TaNbCo2Ag4 (P-4m2) / LAK / mean density of states in a window of roughly ±0.2 eV centred on E_F 0.806 states/eV per atom
UCoGa (P-62m) / r2SCAN meta-GGA (remark: doubtful) / mean density of states in a window of roughly ±0.2 eV centred on E_F 0.725 states/eV per atom / spin polarisation near the Fermi level 9.65 % / Voigt–Reuss–Hill shear modulus 52.45 GPa / modulus of elasticity (Hill average) 137.7 GPa / elastic constant C11 165.0 GPa / elastic constant C12 86.02 GPa
Sc2MnCuGe4 (Amm2) / DFT-LDA / mean density of states in a window of roughly ±0.2 eV centred on E_F 0.571 states/eV per atom / spin polarisation near the Fermi level -33.77 % / largest on-site spin moment 0.931 μB
Ru4Pd4Ni (I4/mmm), +3% strain along the [001] axis, no transverse cell relaxation / LDA (VWN) / mean density of states in a window of roughly ±0.2 eV centred on E_F 1.534 states/eV per atom
NbGeO4 (Cmmm), biaxially strained by -1% in the (001) plane / r2SCAN meta-GGA / mean density of states in a window of roughly ±0.2 eV centred on E_F 0.232 states/eV per atom / E_strain 3.320 meV atom⁻¹ / average in-plane stress (tensile positive) -4.778 GPa
VZnGa2 (I-4m2) / DFT (PBEsol) / mean density of states in a window of roughly ±0.2 eV centred on E_F 0.497 states/eV per atom / Fermi-surface average of v_F 3.639 10⁵ m/s
Mn2SnAl (P4/mmm) / optB86b-vdW / mean density of states in a window of roughly ±0.2 eV centred on E_F 0.921 states/eV per atom / Fermi-surface average of v_F 2.919 10⁵ m/s / spin polarisation near the Fermi level -31.79 % / largest on-site spin moment 2.264 μB
CaNbS3 (Pm-3m) / HISS / mean density of states in a window of roughly ±0.2 eV centred on E_F 0.221 states/eV per atom